Computed values

compound  case  functional  remark  binding energy of the W 4f7/2 photoemission line (zero at the Fermi level, calibrated using one measured line) [eV]  XPS chemical shift of W 4f7/2 from the substrate component [eV]
bare W(110)  surface W atom (bonded to 10 W, and to 2 C of the adsorbate; 0.1 Å below the adsorbate-free surface's top heavy atom) beside intact adsorbed hexafluorobutadiene, coverage 0.88 per nm²  RPBE ΔSCF on r²SCAN+rVV10 geometries  its lab check passed, but had no case like this; at best metastable, as a reacted form is lower  30.80  -0.59